Calculated properties

When Rh$_{3}$IrPt$_{4}$ in #12 is calculated with DFT-r2SCAN, the Ir-site V$_{zz}$ is 1.11 ×10²¹ V/m², the electric field gradient asymmetry η at the iridium nucleus is 0.56, the unsigned quadrupole coupling constant (QCC) of Ir is 22.0 MHz and the highest nuclear quadrupole resonance frequency of iridium is 11.5 MHz.

We ran DFT-r2SCAN on Pd$_{3}$Pt$_{4}$Ge in #139 and found that its Pt-site V$_{zz}$ is -7.49 ×10²¹ V/m² and its electric field gradient asymmetry η at the platinum nucleus is 0.02.

When NiPd$_{8}$Pt$_{2}$ in #12 is calculated with DFT-r2SCAN, the Ni-site V$_{zz}$ is 2.23 ×10²¹ V/m², the electric field gradient asymmetry η at the nickel nucleus is 0.12, the unsigned quadrupole coupling constant (QCC) of Ni is 8.75 MHz, the highest nuclear quadrupole resonance frequency of nickel is 4.39 MHz, the Pt-site V$_{zz}$ is -2.98 ×10²¹ V/m² and the electric field gradient asymmetry η at the platinum nucleus is 0.24.

When AuTaS$_{2}$ in #194 is calculated with DFT-r2SCAN, the Au-site V$_{zz}$ is -38.7 ×10²¹ V/m², the electric field gradient asymmetry η at the gold nucleus is 0.00, the unsigned quadrupole coupling constant (QCC) of Au is 512 MHz and the highest nuclear quadrupole resonance frequency of gold is 256 MHz.

When CuAu$_{2}$Zn$_{3}$ in #65 is calculated with DFT-r2SCAN, the Au-site V$_{zz}$ is 7.74 ×10²¹ V/m² and the electric field gradient asymmetry η at the gold nucleus is 0.04.

When SrIrPdGaSn in P4/nmm is calculated with DFT-r2SCAN, the Ir-site V$_{zz}$ is -5.66 ×10²¹ V/m² and the electric field gradient asymmetry η at the iridium nucleus is 0.00.

When Sc2CoAuC in P4/mmm is calculated with DFT-r2SCAN, the Au-site V$_{zz}$ is -1.69 ×10²¹ V/m², the electric field gradient asymmetry η at the gold nucleus is 0.00, the unsigned quadrupole coupling constant (QCC) of Au is 22.4 MHz and the highest nuclear quadrupole resonance frequency of gold is 11.2 MHz.

When Ir$_{2}$Zn$_{3}$Ga in #15 is calculated with DFT-r2SCAN, the Ir-site V$_{zz}$ is -35.4 ×10²¹ V/m², the electric field gradient asymmetry η at the iridium nucleus is 0.07, the unsigned quadrupole coupling constant (QCC) of Ir is 699 MHz and the highest nuclear quadrupole resonance frequency of iridium is 350 MHz.